1. Zr7C3N4 [R-3m], -1.5% uniaxial strain along [11-20]: r2SCAN volume 12 Å³ per atom